When an O atom (bonded to 2 In and 2 Zn; 3.81 Å from the defect) at interstitial H (charge -1; as a hydroxyl; nearest metals In at 2.5 Å, Ga at 2.6 Å, Ga at 2.7 Å, In at 2.8 Å and Ga at 2.9 Å) in amorphous InGaZnO$_{4}$ is calculated with HSE06 on r2SCAN geometries (remark: such values missed their lab check; a learned potential made the glass; metals trap two of the electrons, and in HSE06 such forms are almost never as stable as charge +1), the nuclear quadrupole coupling constant C_Q of ¹⁷O is -3.51 MHz.